ZrPdIn2(1 1 0) in P4/mmm, 6.8 Å thick film / r2SCAN+D3(BJ) / work function φ 4.17 eV
PdAuIn2(10-10) in P-3m1, 14.5 Å thick film / r2SCAN / work function φ 3.98 eV
MgIrZn2(1 0 0) in I-4m2, 7.5 Å thick film / LDA / work function φ 3.72 eV
La2Pd6Sn in P-3m1, (10-11) surface, 7.7 Å film / r2SCAN / work function φ 2.85 eV
NiAuSn6(11-20) in R-3, 12.7 Å thick film / r2SCAN / work function φ 4.32 eV
Sc2SnN(11-20) in R-3m, 4.9 Å thick film / PBEsol / work function φ 2.97 eV
MgRh2(10-10) in P6_3/mmc, 4.4 Å thick film / r2SCAN+rVV10 / work function φ 4.20 eV
Y2CuGa(1 1 0) in Fm-3m, 12.3 Å thick film / LDA / work function φ 3.71 eV